DFT results

initial complex formed between Co(CO)3 and SiH2Cl2 in the gas phase before the oxidative-addition step that yields CoH(SiHCl2)(CO)3, S = 1/2
functional: ωB97X-D3(BJ)
entropy relative to the separated reactants at 298 K and 1 bar: -161.9 J/(mol K)
r_Co–Cl (extra reactant–reactant bond): 2.20 angstrom
Mayer bond order (MBO) of the additional Co–Cl bond linking the reactants: 0.76
Σq_Hirshfeld (atoms of reactant 1): 0.27 e
net unpaired spin population on the atoms from the first reactant: 1.04

gaseous IrI, name: iridium monoiodide
functional: ωB97X-D3(BJ)
d(Ir–I): 2.461 angstrom

IrAl (space group Pm-3m), F migration by the interstitial mechanism, under 1 bar of F2, as if the solution stayed dilute and no compound formed
functional: r2SCAN + harmonic transition-state theory
remark: not checked against measurements; the real crystal is probably full of vacancies, unlike this ideal one
log₁₀[Φ/(atoms m⁻¹ s⁻¹)] at 100 °C: -15.2
log₁₀[Φ/(atoms m⁻¹ s⁻¹)] at 400 °C: -0.3
log₁₀[Φ/(atoms m⁻¹ s⁻¹)] at 800 °C: 6.6

a shorted capacitor of wurtzite Al0.67Sc0.33N (0001) between Pt(111) electrodes, 8 cation planes thick, ordered alloy with zigzag chains of the rarer cation, fcc Pt strained to fit the film, abrupt single-domain model, with 1/3 N removed and 1/3 O added for each outermost cation at its top interface, polarized away from the top interface
functional: TASK on r2SCAN+rVV10 geometries
remark: not checked against measurements
normal component of the electric field within the film (negative if directed against the polarisation): 1.2 MV/cm

α-aluminium oxide (space group R-3c), pair made of an O interstitial and a C-on-Al substitution, charge 0, spin 1/2, about C1 symmetry, nucleus: Al with 6 O at 1.80 to 2.02 Å, 1.86 Å from the atom with the most spin
functional: HSE
remark: this charge is never the stable one; the sign means little, as η is near 1
²⁷Al quadrupolar coupling constant: 7.71 MHz
EFG asymmetry parameter η: 0.97

S at the (530)[001] Σ17 symmetric tilt GB in bcc Mo, most favorable segregation site, 1 solute per 0.87 nm²
functional: r²SCAN
shortest S–Mo interatomic distance involving the solute: 2.26 angstrom
q_Bader of the S solute: -1.32 e
sulfur solute atomic volume from Voronoi analysis: 12.2 Å3

a-Si3N4 with an areal density of 4.3 per nm² for NH2 and 4.3 per nm² for NH, MoCl5 adsorbed on a full inhibitor layer of benzotriazole (bound by benzotriazole + NH2* → C6H4N3* + NH3; 3.4 per nm²), slab cell with a surface area of 1.16 nm²
functional: transition-state theory on rev-vdW-DF2//r2SCAN+rVV10
remark: not checked against measurements; one patch of a glass that a learned potential made; the slab has a lower form; with estimated vibrations
Arrhenius activation energy of molecular desorption at 400 °C: 0.50 eV
log10 of the rate constant for non-dissociative desorption in s⁻¹ at 250 °C: 11.7
log10 of the rate constant for non-dissociative desorption in s⁻¹ at 400 °C: 12.8

phosphorus-doped oxide (PSG) with 1 P per 8 Si (Si32P4O74 cell), reaction P-O + H2O → P-OH + H-O of one molecule with one P-O bond, for one 1.57 Å bond taken as typical, with O (linking 1 P and 1 Si at 132°) displaced from the attacked P (4-fold coordinated by O)
functional: r2SCAN on r2SCAN+rVV10 geometries
remark: the same calculation in r2SCAN+rVV10 missed its lab check on reaction energies; the glass is a bond-switching model
ΔEr with respect to the isolated gas molecule and the empty glass host (exothermic if < 0): 0.16 eV